Simulation summary

gas-phase reaction SiI(CH3)2(N(CH3)2) + HI = SiI2(CH3)(N(CH3)2) + CH4 | ωB97X-D3(BJ) | reacting Si-C bond length in reactant 1 1.86 angstrom | Mayer's bond order for the reacting silicon-carbon bond in the first-listed reactant 1.18 | q(Si) (Hirshfeld, reactant 1) 0.37 e | bond distance d(H–I) (reactant 2, reacting bond) 1.61 angstrom | Mayer's bond order for the reacting hydrogen-iodine bond in the second-listed reactant 0.99
homogeneous gas reaction Si(CH3)4 + GeH2 → CH3GeH2Si(CH3)2CH3 (bond insertion) | ωB97X-D3(BJ) | reacting Si-C bond length in reactant 1 1.88 angstrom | Mayer's bond order for the reacting silicon-carbon bond in the first-listed reactant 1.12 | q(Si) (Hirshfeld, reactant 1) 0.39 e
intermediate in the aqueous cleavage of the Si-C bond of Si(OH)2F-CH2SiH3 (a cluster model of SiC or SiCO) by water (helped by NH3), 3 further explicit waters, etchant at 1 mol/L, associative path; at this point: adduct | B3LYP-D4/C-PCM | silicon–carbon separation along the bond to the leaving group 1.884 angstrom
the transition state of the gas-phase reaction Ru(dmpd)2 + Si(NH2)4 → Ru(dmpd)(NH2) + Si(NH2)3(CH(C(CH2)(CH3))2), singlet path; second reactant: a molecular model of an amino group; surface modeled: silicon nitride; dmpd: 2,4-dimethylpentadienyl | ωB97X-D3(BJ) (remark: another of the model's groups binds in the highest saddle, which may lie too low) | length of the developing silicon–carbon bond 2.56 angstrom | Si–C Mayer bond order (forming bond) 0.35
gas-phase reaction Ru(C2H5)Cp(CO)2 + Si(OH)3(Si(OH)3) → Ru(Si(OH)3)(C2H5)(CO)2 + Si(OH)3(cyclo[CHCHCHCHCH]), second reactant: a molecular model of an oxygen vacancy, which is an Si-Si bond; surface modeled: silica | ωB97X-D3(BJ) | length of the new silicon–carbon bond in the second reaction product 1.88 angstrom | Mayer bond order (MBO) of the newly formed Si–C bond in the second product 0.95 | q(Si) (Hirshfeld, second product) 0.52 e
saddle point for the gas-phase SiCl2(CH3)2 + HCl → SiCl3CH3 + CH4 protonolysis reaction, singlet path | ωB97X-D3(BJ) | d(Si–C) of the breaking bond 2.13 angstrom | Mayer bond order (MBO) of the Si–C bond being broken 0.64 | d(H–Cl) of the breaking bond 1.74 angstrom | Mayer bond order (MBO) of the H–Cl bond being broken 0.31 | length of the developing silicon–chlorine bond 2.54 angstrom | Si–Cl Mayer bond order (forming bond) 0.54
product complex of the gas-phase reaction CoCp2 + SiCl(OSiH3)3 → CoCpCl + Si(OSiH3)3(cyclo[CHCHCHCHCH]), doublet; second reactant: a molecular model of a chloride; surface modeled: silica | ωB97X-D3(BJ) | distance between the Si and C atoms that become bonded in the reaction 1.88 angstrom | MBO(Si–C) for the bond formed during the reaction 0.96
saddle point for the gas-phase Si(CH3)4 + CH3SH → Si(CH3)3(SCH3) + CH4 protonolysis reaction, singlet path | ωB97X-D3(BJ) | d(Si–C) of the breaking bond 2.21 angstrom | Mayer bond order (MBO) of the Si–C bond being broken 0.54 | d(H–S) of the breaking bond 1.79 angstrom | Mayer bond order (MBO) of the H–S bond being broken 0.36 | length of the developing silicon–sulfur bond 2.65 angstrom | Si–S Mayer bond order (forming bond) 0.48
the second intermediate in the aqueous oxidation of the Si-C bond of SiF3-CH2SiH3 (a cluster model of SiC or SiCO) by H2O2 with F⁻, 3 further explicit waters, etchant at 1 mol/L, its parts already together, multistep oxidation; at this point: adduct | B3LYP-D4/C-PCM | silicon–carbon separation along the bond to the leaving group 1.923 angstrom | silicon–oxygen distance in the new bond 1.849 angstrom | ∠(new bond, bond to LG) 87 °
transition state of the gas-phase reaction RuCp2 + Si(OCH3)(OSiH3)3 → Ru(CH3O)Cp + Si(OSiH3)3(cyclo[CHCHCHCHCH]), singlet path, step 1 of 2; second reactant: a molecular model of a methoxy group; surface modeled: silica | ωB97X-D3(BJ) (remark: another of the model's groups binds in the highest saddle, which may lie too low) | distance between the Si and C atoms that become bonded in the reaction 2.12 angstrom | MBO(Si–C) for the bond formed during the reaction 0.64
the first transition state in the aqueous oxidation of the Si-C bond of Si(OH)2F-CH3 (a cluster model of a low-k organosilicate) by H2SO5, 3 further explicit waters, etchant at 1 mol/L, its parts already together, multistep oxidation; at this point: Si-O forms and 2 H transfers | B3LYP-D4/C-PCM | silicon–carbon separation along the bond to the leaving group 1.849 angstrom | magnitude of the imaginary vibrational frequency 309 cm^-1 | r(Si–O, forming) 2.077 angstrom | ∠(forming bond, bond to LG) 85 °
transition state of the gas-phase reaction Hf(MeCp)2(CH3)2 + cyclo[OSiH2OSiH2] → Hf(OSiH2OSiH2(cyclo[C(CH3)CHCHCHCH]))(MeCp)(CH3)2, singlet path; second reactant: a molecular model of a siloxane ring of two Si; surface modeled: silica | ωB97X-D3(BJ) | length of the developing silicon–carbon bond 2.10 angstrom | Si–C Mayer bond order (forming bond) 0.61
the transition state of the gas-phase reaction CoCp(CO)2 + Si(OH)(OSiH3)3 → Co(OH)(CO)2 + Si(OSiH3)3(cyclo[CHCHCHCHCH]), triplet path; second reactant: a molecular model of a lone silanol; surface modeled: silica | ωB97X-D3(BJ) (remark: another of the model's groups binds in the highest saddle, which may lie too low) | length of the developing silicon–carbon bond 2.48 angstrom | Si–C Mayer bond order (forming bond) 0.36